indium phosphide (space group F-43m), In_P at the P core of the 30° Shockley partial dislocation, Burgers vector 1/6⟨112⟩, line along ⟨110⟩, glide plane (111), core structure: glide set, with its core atoms paired along the line, one defect per 16.7 Å of line by HSE06 on r²SCAN geometries (remark: not checked against measurements) -> lowest-formation-energy charge state in the dislocation core, E_F at midgap 0.00 e, most stable charge state in the bulk with the Fermi level at mid-gap 1 e, (0/-1) transition level above the bulk valence band maximum for the defect at the dislocation core 1.04 eV, (+2/+1) transition level above the bulk valence band maximum for the defect in bulk material 0.18 eV, (+1/0) transition level above the bulk valence band maximum for the defect in bulk material 0.73 eV, (0/-1) transition level above the bulk valence band maximum for the defect in bulk material 0.97 eV
isolated Ag atom dissolved in borosilicate glass (B/Si = 4/15), E_F halfway between the valence and conduction band edges by r²SCAN+rVV10 on r²SCAN geometries (remark: not checked against measurements; the glass is a bond-switching model) -> minimum-energy charge state q 1 e
added Li atom in a-HfO2, E_F halfway between the valence and conduction band edges by PBEsol on r²SCAN geometries (remark: not checked against measurements; a learned potential made the glass) -> minimum-energy charge state q 1 e
added Sn atom in a-Si4O5N2, E_F halfway between the valence and conduction band edges by HSE06 on r²SCAN geometries (remark: not checked against measurements; a learned potential made the glass; no lower charge was tried) -> minimum-energy charge state q 0.00 e
silicon carbide (space group P6_3mc), interstitial He atom at an edge-type threading dislocation (a-type), 4H crystal, dislocation running along [0001], b = 1/3⟨11-20⟩, plane of glide (1-100), energetically preferred core of those found, line coverage of one defect per 10.1 Å by HSE06 on r²SCAN geometries (remark: not checked against measurements) -> lowest-formation-energy charge state in the dislocation core, E_F at midgap 0.00 e, most stable charge state in the bulk with the Fermi level at mid-gap 0.00 e, (0/-1) transition level above the bulk valence band maximum for the defect at the dislocation core 1.85 eV
cadmium telluride (space group F-43m), Al_Cd at the Cd core of the 30° Shockley partial dislocation, Burgers vector 1/6⟨112⟩, line along ⟨110⟩, glide plane (111), core structure: glide set, unreconstructed, one defect per 18.5 Å of line by HSE06 on r²SCAN geometries (remark: not checked against measurements) -> lowest-formation-energy charge state in the dislocation core, E_F at midgap 1 e, most stable charge state in the bulk with the Fermi level at mid-gap 1 e
added Ni atom in a-Y2Si2O7, E_F halfway between the valence and conduction band edges by r²SCAN+rVV10 on r²SCAN geometries (remark: not checked against measurements; a learned potential made the glass) -> minimum-energy charge state q 1 e
added K atom in a-TeO2, E_F halfway between the valence and conduction band edges by r²SCAN+rVV10 on r²SCAN geometries (remark: not checked against measurements; a learned potential made the glass) -> minimum-energy charge state q 1 e
an extra In atom in densified amorphous SiO2, Fermi level at mid-gap by HSE06 on r²SCAN geometries (remark: not checked against measurements; the glass is a bond-switching model) -> minimum-energy charge state q 1 e
GaP (space group F-43m), Zn on Ga's site at the Ga core of the Lomer edge dislocation, Burgers vector 1/2⟨110⟩, line along ⟨110⟩, glide plane (001), core structure: 5/7 ring, one defect per 15.4 Å of line by HSE06 on r²SCAN geometries (remark: not checked against measurements; the crystal between the cell's cores is strongly sheared) -> lowest-formation-energy charge state in the dislocation core, E_F at midgap -1 e, most stable charge state in the bulk with the Fermi level at mid-gap -1 e
added Nb atom in a-InGaZnO4, E_F halfway between the valence and conduction band edges by DD-PBE0 on r²SCAN geometries (remark: not checked against measurements; a learned potential made the glass; the cell was lower at charge +4, which isn't counted) -> minimum-energy charge state q 5 e
additional Mn atom in F-doped silica glass (SiOF) with 7% F, E_F halfway between the valence and conduction band edges by PBEsol on r²SCAN geometries (remark: not checked against measurements; the glass is a bond-switching model; no lower charge was tried) -> minimum-energy charge state q 0.00 e
added Rh atom in a-Si4O5N2, E_F halfway between the valence and conduction band edges by DD-PBE0 on r²SCAN geometries (remark: not checked against measurements; a learned potential made the glass; no lower charge was tried) -> minimum-energy charge state q 0.00 e
one Ge interstitial in organosilicate glass (SiCOH) with one CH3 per Si, E_F halfway between the valence and conduction band edges by r²SCAN+rVV10 on r²SCAN geometries (remark: not checked against measurements; the glass is a bond-switching model; no lower charge was tried) -> minimum-energy charge state q 0.00 e
added Ni atom in a-Si2N2O, E_F halfway between the valence and conduction band edges by DD-PBE0 on r²SCAN geometries (remark: not checked against measurements; a learned potential made the glass; the guest binds to a flaw of the glass in some cells) -> minimum-energy charge state q 1 e
extra Ti atom in porous OSG (SiCOH) with CH3:Si = 2:3, E_F halfway between the valence and conduction band edges by PBEsol on r²SCAN geometries (remark: not checked against measurements; the glass is a bond-switching model; a higher charge may be more stable) -> minimum-energy charge state q 1 e
gallium arsenide (space group F-43m), O interstitial at the Ga core of the vacancy-type Frank partial, Burgers vector b = 1/3⟨111⟩, dislocation line ∥ ⟨110⟩, stacking fault plane (111), most stable core found, defect spacing along the line 16.0 Å by HSE06 on r²SCAN geometries (remark: not checked against measurements) -> lowest-formation-energy charge state in the dislocation core, E_F at midgap 0.00 e, most stable charge state in the bulk with the Fermi level at mid-gap 0.00 e, (0/-2) transition level above the bulk valence band maximum for the defect at the dislocation core 0.93 eV, (0/-2) transition level above the bulk valence band maximum for the defect in bulk material 1.26 eV
Si (space group Fd-3m), W on Si's site at the Lomer edge dislocation, Burgers vector 1/2⟨110⟩, line along ⟨110⟩, glide plane (001), core structure: 5/7 ring, one defect per 15.4 Å of line by HSE06 on r²SCAN geometries (remark: not checked against measurements; the crystal between the cell's cores is strongly sheared) -> lowest-formation-energy charge state in the dislocation core, E_F at midgap 0.00 e, most stable charge state in the bulk with the Fermi level at mid-gap 0.00 e, (+1/0) transition level above the bulk valence band maximum for the defect at the dislocation core 0.30 eV, (0/-1) transition level above the bulk valence band maximum for the defect at the dislocation core 0.84 eV, (0/-1) transition level above the bulk valence band maximum for the defect in bulk material 1.11 eV
an extra Co atom in hydrogenated amorphous carbon (a-C:H) with 36% H, Fermi level at mid-gap by r²SCAN+rVV10 on r²SCAN geometries (remark: not checked against measurements; the glass is a bond-switching model; charge or spin leaves the guest in some cells) -> minimum-energy charge state q 0.00 e
isolated Sn atom dissolved in a-SiOC (9% C, no H), E_F halfway between the valence and conduction band edges by DD-PBE0 on r²SCAN geometries (remark: not checked against measurements; the glass is a bond-switching model; no lower charge was tried) -> minimum-energy charge state q 0.00 e
zinc telluride (space group F-43m), interstitial H at the full screw dislocation core, b = 1/2⟨110⟩, ξ ∥ ⟨110⟩, lowest-energy core among those found, 17.3 Å of line per defect by HSE06 on r²SCAN geometries (remark: not checked against measurements) -> lowest-formation-energy charge state in the dislocation core, E_F at midgap -1 e, most stable charge state in the bulk with the Fermi level at mid-gap 1 e, (+1/-1) transition level above the bulk valence band maximum for the defect at the dislocation core 0.85 eV, (+1/-1) transition level above the bulk valence band maximum for the defect in bulk material 1.14 eV
an extra Mg atom in hydrogenated amorphous silicon carbonitride (SiCN:H) with 21% H, Fermi level at mid-gap by HSE06 on r²SCAN geometries (remark: not checked against measurements; the glass is a bond-switching model; no lower charge was tried; the guest binds to a flaw of the glass in some cells) -> minimum-energy charge state q 0.00 e
aluminum arsenide (space group F-43m), In_Al at the Al core of the 90° Shockley partial dislocation, Burgers vector 1/6⟨112⟩, line along ⟨110⟩, glide plane (111), core structure: glide set, with the double-period reconstruction, one defect per 16.1 Å of line by HSE06 on r²SCAN geometries (remark: not checked against measurements) -> lowest-formation-energy charge state in the dislocation core, E_F at midgap 0.00 e, most stable charge state in the bulk with the Fermi level at mid-gap 0.00 e
added Y atom in a-Si2N2O, E_F halfway between the valence and conduction band edges by r²SCAN+rVV10 on r²SCAN geometries (remark: not checked against measurements; a learned potential made the glass; the guest binds to a flaw of the glass in some cells) -> minimum-energy charge state q 1 e